DFT results

transition-state theory on rev-vdW-DF2//r2SCAN+rVV10 predicts that the reaction MoCl5 → MoCl4* + Cl* at a full inhibitor layer of 1,2-ethanedithiol (bound by ethanedithiol → C2H5S2* + ½ H2; 3.4 per nm²) on bare TiN(100) (1.78 nm² cell, gas at 10 Pa) (remark: not checked against measurements; from a constrained structure, not a true saddle; other bonds change too; the inhibitors move aside, over an unknown barrier; the rate leaves out the wait in a deeper state, so may be far too fast; the reference layer relaxed to a lower form; the top may be a constrained point on the way into the layer; with estimated vibrations) has a log10 k_r (reverse reaction, k_r in s⁻¹) at 400 °C of 4.0 and a log10 of the reactive uptake coefficient at 400 °C of -2.6.

transition-state theory on r2SCAN+rVV10 gives the reaction Ru(dmpd)2 → C14H21Ru* + H* (by C-H scission; Ru(dmpd)2 = bis(2,4-dimethylpentadienyl)ruthenium) at a full inhibitor layer of butanethiol (bound by BuSH → C4H9S* + ½ H2; 6.1 per nm²), less one molecule per cell, on bare Cu(111) (1.48 nm² cell, gas at 10 Pa) (remark: not checked against measurements; a higher saddle may lie on the way; a product has no bond to the surface, and might desorb; a surface atom is drawn up, over an unknown barrier; an unconfirmed saddle; with estimated vibrations) a log10 k_r (reverse reaction, k_r in s⁻¹) at 250 °C of -1.6.

transition-state theory on rev-vdW-DF2//r2SCAN+rVV10 gives the reaction O-H* + MoO2Cl2 → O-MoO2Cl* + HCl at a full inhibitor layer of butylphosphonic acid (bound by BuPO3H2 → PC4H10O3* + H*; 2.8 per nm²) on wurtzite CoO(0001) with 5.7 bridging OH per nm² (a model of cobalt's native oxide) (1.40 nm² cell, gas at 10 Pa) (remark: not checked against measurements; an unconfirmed saddle; its electronic state is in doubt; other bonds change too; this method nearly closes the oxide's gap; with estimated vibrations) a log10 k_r (reverse reaction, k_r in s⁻¹) at 400 °C of 8.5.

transition-state theory on rev-vdW-DF2//r2SCAN+rVV10 predicts that the reaction TiBr4 → TiBr4* (between the inhibitors) at a full inhibitor layer of (dimethylamino)trimethylsilane (bound by SiMe3(NMe2) → SiC5H14N* + ½ H2; 1.9 per nm²) on bare Ru(0001) (1.57 nm² cell, gas at 10 Pa) (remark: not checked against measurements; from a constrained structure, not a true saddle; other bonds change too; the inhibitors move aside, over an unknown barrier; the top may be a constrained point on the way into the layer; with estimated vibrations) has a log10 k_r (reverse reaction, k_r in s⁻¹) at 400 °C of 0.7.

transition-state theory on rev-vdW-DF2//r2SCAN+rVV10 gives the reaction MoOF4 → MoF4* + O* at a full inhibitor layer of bis(dimethylamino)dimethylsilane (bound by SiMe2(NMe2)2 → SiC4H12N* + C2H6N*; 1.3 per nm²) on clean tungsten (110) surface (1.48 nm² cell, gas at 10 Pa) (remark: not checked against measurements; from a constrained structure, not a true saddle; the top may be a constrained point on the way into the layer; with estimated vibrations) a log10 k_r (reverse reaction, k_r in s⁻¹) at 400 °C of 1.6.

transition-state theory on rev-vdW-DF2//r2SCAN+rVV10 predicts that the reaction CCTBA → Co2(CO)5(C6H10)* + CO (CCTBA = dicobalt hexacarbonyl tert-butylacetylene) on a-Si₃N₄ with 4.3 NH₂/nm² and 4.3 NH/nm² (1.16 nm² cell, gas at 10 Pa) (remark: this method missed its lab check on sticking probabilities; a lower, reacted state exists; its edge-sharing tetrahedra may be unusually reactive; one patch of a glass that a learned potential made; the reference surface relaxed to a lower form; the slab has a lower form) has a log10 k_r (reverse reaction, k_r in s⁻¹) at 250 °C of 7.8 and a log10 of the reactive uptake coefficient at 250 °C of -10.3.

transition-state theory on rev-vdW-DF2//r2SCAN+rVV10 gives the reaction Ru(EtCp)2 → C14H17Ru* + H* (by C-H scission; Ru(EtCp)2 = bis(ethylcyclopentadienyl)ruthenium) at a full inhibitor layer of bis(dimethylamino)dimethylsilane (bound by SiMe2(NMe2)2 + H* → SiC4H12N* + C2H7N; 2.0 per nm²), less one molecule per cell, on amorphous MoO₃ surface bearing 4.1 OH groups per square nanometer, a model of the native oxide on Mo metal (1.46 nm² cell, gas at 10 Pa) (remark: not checked against measurements; from a constrained structure, not a true saddle; one patch of a glass that a learned potential made; with estimated vibrations) a log10 k_r (reverse reaction, k_r in s⁻¹) at 250 °C of 6.2.

transition-state theory on r2SCAN+rVV10 gives the reaction O-H* + Hf(OiPr)4 → O-Hf(OiPr)3* + iPrOH (Hf(OiPr)4 = tetraisopropoxohafnium) on a-Al₂O₃ slab with 7.2 surface OH per nm² (2.22 nm² cell, gas at 10 Pa) (remark: this method missed its lab check on sticking probabilities; a lower path may exist; one patch of a glass that a learned potential made; the slab has a lower form) a log10 k_r (reverse reaction, k_r in s⁻¹) at 250 °C of 8.4.

transition-state theory on optB88-vdW//r2SCAN+rVV10 predicts that the reaction MoCl5 → MoCl4* + Cl* on OH-terminated hexagonal La₂O₃(0001) at a coverage of 10.0 OH nm⁻² (1.20 nm² cell, gas at 10 Pa) (remark: r2SCAN+rVV10 missed its lab check on sticking probabilities; a higher saddle may lie on the way; a lower path may exist; other bonds change too; the slab has a lower form; the surface has many forms, and lower ones may exist) has a log10 k_r (reverse reaction, k_r in s⁻¹) at 250 °C of 10.0.

transition-state theory on ωB97M-V//r2SCAN+rVV10 predicts that the reaction C5H9O2* + H2O → tBuCOOH + OH* at a full inhibitor layer of pivalic acid (bound by tBuCOOH + OH* → C5H9O2* + H2O; 3.3 per nm²) on amorphous HfO2 with 6.7 OH per nm² (1.19 nm² cell, gas at 10 Pa) (remark: r2SCAN+rVV10 missed its lab check on layers' densities and losses; a higher saddle may lie on the way; one patch of a glass that a learned potential made) has a log10 k_r (reverse reaction, k_r in s⁻¹) at 250 °C of 8.9 and a log10 of the reactive uptake coefficient at 250 °C of -7.9.

transition-state theory on rev-vdW-DF2//r2SCAN+rVV10 predicts that the reaction [C4H9O3P]H* + MoCl5 → [C4H9O3P]MoCl4* + HCl at a full inhibitor layer of butylphosphonic acid (bound by BuPO3H2 → PC4H10O3* + ½ H2; 5.2 per nm²) on bare cubic TaN(100), distorted (1.54 nm² cell, gas at 10 Pa) (remark: not checked against measurements; each molecule is taken to wait as the bound ion; the ideal slab's distortion is peculiar to this cell; with estimated vibrations) has a log10 k_r (reverse reaction, k_r in s⁻¹) at 400 °C of 12.7 and a log10 of the reactive uptake coefficient at 400 °C of -18.0.

transition-state theory on r2SCAN+rVV10 gives the reaction HfCp2Me2 → C12H15Hf* + H* (by C-H scission; HfCp2Me2 = bis(cyclopentadienyl)dimethylhafnium) on clean cobalt (0001) surface (0.84 nm² cell, gas at 10 Pa) (remark: this method missed its lab check on sticking probabilities; crowded by its periodic images; other bonds change too) a log10 k_r (reverse reaction, k_r in s⁻¹) at 250 °C of 5.9.